Within PET-OMAD-S (machine-learned potential), Cd<sub>5</sub>SSe<sub>3</sub>Te in R3m (at 2 GPa) is found to have a lowest optical phonon at the zone centre (negative if imaginary) of 17.54 cm⁻¹.